Computed values

Na3CuSc2In2S8(001) slab [P2/m, monoclinic] / r2SCAN+rVV10 / surface energy: 0.57 J/m2
NiRhP6(100) slab [C2/m, monoclinic] / DFT (r2SCAN) / surface energy: 0.99 J/m2
BePo [P63mc], (10-10) surface / DFT (r2SCAN) / surface energy: 0.31 J/m2
Sc7As3S6(2-1-12) slab [P-31m, trigonal] / DFT (r2SCAN) / surface energy: 0.60 J/m2
Sc15VRu8OsPt7(10-14) slab [R3m, rhombohedral] / DFT (PBEsol) / surface energy: 1.98 J/m2
BiGaTeO6(10-10) slab [P-31c, trigonal] / DFT (r2SCAN) / surface energy: 0.90 J/m2
BaW4B4(001) slab [C2/m, monoclinic] / DFT (r2SCAN) / surface energy: 0.24 J/m2
aragonite-type lanthanum orthoborate(112) slab / DFT (r2SCAN) / surface energy: 0.88 J/m2
CdSb2O6(0001) slab [P-31m, trigonal] / DFT (r2SCAN) / surface energy: 0.74 J/m2
As2Se2S(101) slab [C2/m, monoclinic] / r2SCAN+D4 / surface energy: 0.22 J/m2
Cu2In2O5(110) slab [Pna2_1, orthorhombic] / r2SCAN+U+rVV10 / surface energy: 1.42 J/m2
NiAl2GeO6 [R3], (10-14) surface / r2SCAN+U / surface energy: 1.67 J/m2
PbCdI4(011) slab [P2_1/c, monoclinic] / r2SCAN+rVV10 / surface energy: 0.14 J/m2
Zn4GaAl5Se12 [P1], (1-10) surface / r2SCAN+rVV10 / surface energy: 0.58 J/m2
SrRuSn4 [I4/mcm], (105) surface / DFT (r2SCAN) / surface energy: 0.74 J/m2
MoIr5Pt3(100) slab [P4_2/mcm, tetragonal] / DFT (r2SCAN) / surface energy: 2.17 J/m2
TiPd2Zn [Fm-3m], (211) surface / DFT (r2SCAN) / surface energy: 1.74 J/m2
Ba2Sb(100) slab [I4/mmm, tetragonal] / DFT (PBEsol) / surface energy: 0.47 J/m2
thallous tungstate(111) slab [P2_12_12_1, orthorhombic] / r2SCAN+rVV10 / surface energy: 0.36 J/m2
Rb2AgSbO4(110) slab [P4/mmm, tetragonal] / DFT (r2SCAN) / surface energy: 0.56 J/m2
CsAgZrS3(152) slab [Cmcm, orthorhombic] / r2SCAN+rVV10 / surface energy: 0.51 J/m2
Ti2Co3Ni3(20-21) slab [P-6m2, hexagonal] / DFT (r2SCAN) / surface energy: 2.49 J/m2
U4Zr5C9(10-16) slab [P-3m1, trigonal] / DFT (r2SCAN) / surface energy: 1.50 J/m2
PtCd4(110) slab [Im-3m, cubic] / DFT (r2SCAN) / surface energy: 0.88 J/m2
Ta3W5Mo4(10-1) slab [C2/m, monoclinic] / DFT (r2SCAN) / surface energy: 3.48 J/m2
Ga38As33(2-1-11) slab [P31m, trigonal] / r2SCAN+rVV10 / surface energy: 0.94 J/m2
PdPt2Ag12Au21(100) slab [Pmmm, orthorhombic] / RPBE / surface energy: 0.73 J/m2
Pt2SbAs3 [P21], (101) surface / r2SCAN+rVV10 / surface energy: 1.55 J/m2
B14As3P11 [C2], (40-1) surface / r2SCAN+rVV10 (remark: may be polar) / surface energy: 2.26 J/m2
BaCuInS3(10-1) slab [Cm, monoclinic] / r2SCAN+rVV10 (remark: may be polar) / surface energy: 0.53 J/m2
Cs6NaPb5Br18 [P-1], (010) surface / r2SCAN+rVV10 (remark: perhaps lowered by a distortion) / surface energy: 0.23 J/m2
Na8SiO6(11-20) slab [P6_3cm, hexagonal] / DFT (r2SCAN) / surface energy: 0.69 J/m2